First-principles data

Task: estimate the r2SCAN result for Mn₃CoP₂ (Pmc2₁).
Answer: ⟨q_Bader⟩(Mn) 0.68 e, ⟨q_Bader⟩(Co) -0.08 e and ⟨q_Bader⟩(P) -0.99 e

Q: What does r2SCAN give for Rh5GaAl2 (Pbam)?
A: The CIELAB lightness L* is 82, the CIELAB a* is -1, the b* value is 0.00 and the chroma in the CIE L*a*b* colour space is 1.

As measured, ZnTe (F-43m) has an electron mass of 0.12 m_e (average weighted mass).
Task: estimate the r²SCAN+rVV10 result for ZnTe (P6₃mc).
Answer: effective mass of electrons 0.12 m0

Q: What does r²SCAN+SOC give for CaGe4O9 (C2)?
A: The spin splitting of the valence band is 4 meV and the conduction band spin-splitting energy is 0.00 meV.